MgPd$_3$Au (space group C2/c, monoclinic) by r²SCAN → imaginary dielectric function ε$_2$ (interband only) at 3 eV 11, imaginary dielectric function ε$_2$ (interband only) at 5 eV 4.8
tetragonal WSi$_2$ by r²SCAN → imaginary dielectric function ε$_2$ (interband only) at 0.5 eV 1.7, imaginary dielectric function ε$_2$ (interband only) at 0.75 eV 1.7, imaginary dielectric function ε$_2$ (interband only) at 1 eV 2.2, imaginary dielectric function ε$_2$ (interband only) at 1.25 eV 3.1, imaginary dielectric function ε$_2$ (interband only) at 1.5 eV 5.7, imaginary dielectric function ε$_2$ (interband only) at 2 eV 7.3
MgHfZr (space group P4/nmm) by r²SCAN → imaginary dielectric function ε$_2$ (interband only) at 0.5 eV 56, imaginary dielectric function ε$_2$ (interband only) at 0.75 eV 49, imaginary dielectric function ε$_2$ (interband only) at 1 eV 49, imaginary dielectric function ε$_2$ (interband only) at 1.25 eV 43, imaginary dielectric function ε$_2$ (interband only) at 1.5 eV 29, imaginary dielectric function ε$_2$ (interband only) at 2 eV 24
Ca$_2$RhPdZn (space group Imm2, orthorhombic) by r²SCAN → imaginary dielectric function ε$_2$ (interband only) at 3 eV 10, imaginary dielectric function ε$_2$ (interband only) at 5 eV 4.0
SrRh$_4$As$_{12}$ (space group Im$\bar{3}$, cubic) by r²SCAN → imaginary dielectric function ε$_2$ (interband only) at 0.5 eV 34, imaginary dielectric function ε$_2$ (interband only) at 0.75 eV 21, imaginary dielectric function ε$_2$ (interband only) at 1 eV 9.8, imaginary dielectric function ε$_2$ (interband only) at 1.25 eV 6.1, imaginary dielectric function ε$_2$ (interband only) at 1.5 eV 5.6, imaginary dielectric function ε$_2$ (interband only) at 2 eV 12
CaZr5N6 (space group C2/m) by r²SCAN → imaginary dielectric function ε$_2$ (interband only) at 3 eV 1.6, imaginary dielectric function ε$_2$ (interband only) at 5 eV 5.2
TiRhPdZn (space group I$\bar{4}$m2, tetragonal) by r²SCAN → imaginary dielectric function ε$_2$ (interband only) at 0.5 eV 22, imaginary dielectric function ε$_2$ (interband only) at 0.75 eV 31, imaginary dielectric function ε$_2$ (interband only) at 1 eV 31, imaginary dielectric function ε$_2$ (interband only) at 1.25 eV 25, imaginary dielectric function ε$_2$ (interband only) at 1.5 eV 27, imaginary dielectric function ε$_2$ (interband only) at 2 eV 24
Ba$_3$Zn$_3$Ge$_2$ (space group Cmcm, orthorhombic) by r²SCAN → imaginary dielectric function ε$_2$ (interband only) at 3 eV 9.3, imaginary dielectric function ε$_2$ (interband only) at 5 eV 5.7
YNi$_2$CuGa$_4$ (space group R$\bar{3}$m, rhombohedral) by r²SCAN → imaginary dielectric function ε$_2$ (interband only) at 3 eV 15, imaginary dielectric function ε$_2$ (interband only) at 5 eV 10
Nb3V3Sb2 (space group Pmm2) by r²SCAN → imaginary dielectric function ε$_2$ (interband only) at 0.5 eV 85, imaginary dielectric function ε$_2$ (interband only) at 0.75 eV 55, imaginary dielectric function ε$_2$ (interband only) at 1 eV 42, imaginary dielectric function ε$_2$ (interband only) at 1.25 eV 46, imaginary dielectric function ε$_2$ (interband only) at 1.5 eV 38, imaginary dielectric function ε$_2$ (interband only) at 2 eV 32
NiPdSe$_3$ (space group P2$_1$/m, monoclinic) by r²SCAN → imaginary dielectric function ε$_2$ (interband only) at 0.5 eV 17, imaginary dielectric function ε$_2$ (interband only) at 0.75 eV 22, imaginary dielectric function ε$_2$ (interband only) at 1 eV 40, imaginary dielectric function ε$_2$ (interband only) at 1.25 eV 29, imaginary dielectric function ε$_2$ (interband only) at 1.5 eV 18, imaginary dielectric function ε$_2$ (interband only) at 2 eV 18
Sn3TeSe8 (space group R-3m) by r2SCAN+rVV10 → imaginary dielectric function ε$_2$ (interband only) at 0.5 eV 0.00, imaginary dielectric function ε$_2$ (interband only) at 0.75 eV 0.01, imaginary dielectric function ε$_2$ (interband only) at 1 eV 0.13, imaginary dielectric function ε$_2$ (interband only) at 1.25 eV 6.6, imaginary dielectric function ε$_2$ (interband only) at 1.5 eV 7.7, imaginary dielectric function ε$_2$ (interband only) at 2 eV 5.4
Y2NiSi (space group Amm2) by r²SCAN → imaginary dielectric function ε$_2$ (interband only) at 0.5 eV 40, imaginary dielectric function ε$_2$ (interband only) at 0.75 eV 52, imaginary dielectric function ε$_2$ (interband only) at 1 eV 35, imaginary dielectric function ε$_2$ (interband only) at 1.25 eV 28, imaginary dielectric function ε$_2$ (interband only) at 1.5 eV 19, imaginary dielectric function ε$_2$ (interband only) at 2 eV 18
Hf5NbRh4 (space group P4/mmm) by r²SCAN → imaginary dielectric function ε$_2$ (interband only) at 3 eV 11, imaginary dielectric function ε$_2$ (interband only) at 5 eV 13
Rh$_5$ZnAl$_4$ (space group P4/mmm, tetragonal) by r²SCAN → imaginary dielectric function ε$_2$ (interband only) at 0.5 eV 32, imaginary dielectric function ε$_2$ (interband only) at 0.75 eV 21, imaginary dielectric function ε$_2$ (interband only) at 1 eV 23, imaginary dielectric function ε$_2$ (interband only) at 1.25 eV 23, imaginary dielectric function ε$_2$ (interband only) at 1.5 eV 20, imaginary dielectric function ε$_2$ (interband only) at 2 eV 17
MgHfRhPd (space group F$\bar{4}$3m, cubic) by r²SCAN → imaginary dielectric function ε$_2$ (interband only) at 0.5 eV 104, imaginary dielectric function ε$_2$ (interband only) at 0.75 eV 49, imaginary dielectric function ε$_2$ (interband only) at 1 eV 17, imaginary dielectric function ε$_2$ (interband only) at 1.25 eV 10, imaginary dielectric function ε$_2$ (interband only) at 1.5 eV 10, imaginary dielectric function ε$_2$ (interband only) at 2 eV 6.4